Computed values

Task: estimate the r²SCAN+rVV10 result for an initially uncovered monoclinic-phase ZrO₂ (-111) facet following adsorption of 10.5 HBr per square nanometre (1.33 nm² supercell) (remark: a rebuilt layer, which a real surface needn't reach; from a provisional projection).
Answer: average ICOHP of the Br-Zr bonds for added Br coordinated to 1 Zr -4.12 eV and mean Br-Zr bond order (ICOBI) for added Br bonded to 1 Zr 0.88